With r2SCAN, we obtain for trigonal CoPd₂F₉ in P321 a net magnetic moment of 0.17 μB per atom.
Calculations on TiNb2C3 in P-3m1 with r2SCAN+rVV10 yield a net magnetic moment of 0.00 μB per atom.
Calculations on Zr2PtAl3 in P63/mmc with r2SCAN (remark: the magnetic order is undecided) yield a net magnetic moment of 0.00 μB per atom.
With r2SCAN+U, we obtain for triclinic Tl₂Cu₃(SeO₃)₆ in P1̄ a density of 5.39 g/cm³ and an energy above competing phases of -9 meV/atom.
Calculations on orthorhombic HgPd₄Te₃ in Imm2 with r2SCAN yield a net magnetic moment of 0.00 μB per atom.
Calculations on cubic MgCu₄Sn in F4̄3m with r2SCAN yield a calculated band gap of 0.00 eV.
Calculations on orthorhombic La₅As₄S in Immm with isotropic Eliashberg theory in r2SCAN yield a superconducting temperature by isotropic Eliashberg theory of 0.0 K.
With a learned potential, quasi-harmonic to first order, on a structure that the potential relaxed and DFT didn't, we obtain for half-Heusler LiZnAs in F4̄3m a mean linear thermal expansion at 300 K by a learned potential of 15.7 10⁻⁶/K, a mean linear thermal expansion from 300 to 1000 K by a learned potential of 16.9 10⁻⁶/K, a mean Grüneisen parameter at 300 K by a learned potential of 1.32, a thermal pressure coefficient at 300 K by a learned potential of 2.87 MPa/K, a thermal expansion along a at 300 K by a learned potential of 15.7 10⁻⁶/K and a thermal expansion along b at 300 K by a learned potential of 15.7 10⁻⁶/K.